Simulation summary

Crystal	Space group	Functional	Calculated electronic band gap [eV]	experimental value
HgO	P3221	DD-r2SCANH with spin-orbit coupling	2.78	HgO (Pnma): band gap = 2.2 eV
hexagonal Pt9Cu3B5	P-62m, hexagonal	r2SCAN	0.00	-
orthorhombic Sc3SnO	Cmcm, orthorhombic	r2SCAN+rVV10	0.00	-
rhombohedral ZnAl4As4Se	R3m, rhombohedral	r2SCAN	1.84	-
orthorhombic BiB31N32	Imm2, orthorhombic	HSE06+D3	1.81	-
ZnInPS	R3m	HSE06	1.68	-
tetragonal Zn2GeSe4	I-4, tetragonal	G0W0 with spin-orbit coupling	2.24	-
Zr5Al4	P63/mcm	r2SCAN	0.00	-